Rb3LaF6 (rubidium lanthanum fluoride) (R3), temperature: 300 | PET-MAD, anharmonic (SCPH), on a structure that the potential relaxed and DFT didn't | static ω_min in the supercell (SCPH, ML potential, T = 300 K): 11 1/cm | lowest static phonon frequency among unit-cell-doubling modes at 300 K from SCPH using a machine-learning interatomic potential: 11 1/cm | static SCPH frequency of the lowest zone-center optical mode (when polar) at 300 K using an MLIP: 30 1/cm | SCPH anharmonicity score at 300 K computed with a machine-learned interatomic potential: 0.41 | vibrational free energy F_vib at T = 300 K (SCPH, ML potential): -37.4 meV/atom | lowest temperature of dynamical stability from SCPH with an MLIP: 0.0 K
BaSc2F8 (barium scandium fluoride) (Fm-3m), temperature: 300 | PET-OMAD, anharmonic (SCPH), on a structure that the potential relaxed and DFT didn't | static ω_min in the supercell (SCPH, ML potential, T = 300 K): -33 1/cm | lowest static phonon frequency among unit-cell-doubling modes at 300 K from SCPH using a machine-learning interatomic potential: -33 1/cm | SCPH anharmonicity score at 300 K computed with a machine-learned interatomic potential: 0.39